{"formula": "SrAlSiN3", "sg": "P21", "case": "positive charge carriers (holes)", "xc": "HSE06 + spin-orbit coupling", "max. power factor/τ (T = 300 K) [×10¹⁰ W/(m K² s)]": 5.9, "max. power factor/τ (T = 600 K) [×10¹⁰ W/(m K² s)]": 16, "max. power factor/τ (T = 900 K) [×10¹⁰ W/(m K² s)]": 28}
{"formula": "BaYCuSe3", "sg": "Cmcm", "case": "electrons", "xc": "HSE06 + spin-orbit coupling", "max. power factor/τ (T = 300 K) [×10¹⁰ W/(m K² s)]": 3.4, "max. power factor/τ (T = 600 K) [×10¹⁰ W/(m K² s)]": 9.6, "max. power factor/τ (T = 900 K) [×10¹⁰ W/(m K² s)]": 17}